DFT results

Cs2NaAs [P6_3/mmc, hexagonal] by r2SCAN+rVV10 -> distance to the next valence band 0.00 eV
K2NaLaF6 [P2_1/c, monoclinic] by r2SCAN -> distance to the next valence band 0.00 eV
C5H9N9O2S [P-1, triclinic] by r2SCAN+rVV10 -> distance to the next valence band 0.04 eV
YHfSbO6 [P-31c, trigonal] by r2SCAN -> distance to the next valence band 0.00 eV
C10H8N8 [P-1] by r2SCAN+rVV10 -> distance to the next valence band 0.05 eV
C5H9N3 [P2_1/c, monoclinic] by r2SCAN+rVV10 -> distance to the next valence band 0.00 eV
Bi3InO7 [C2221] by r2SCAN -> distance to the next valence band 0.00 eV
Mo2CrSi6 [C222, orthorhombic] by r2SCAN -> distance to the next valence band 1.01 eV
La2AtBr5 [Pm] by r2SCAN+rVV10 -> distance to the next valence band 0.06 eV
Cs3K2TlBr6 [C2/m, monoclinic] by r2SCAN+rVV10 -> distance to the next valence band 0.66 eV
Rb2KIrO6 [Fm-3m] by r2SCAN -> distance to the next valence band 0.00 eV
NaTl2NbSe4 [I-4, tetragonal] by r2SCAN+rVV10 -> distance to the next valence band 0.31 eV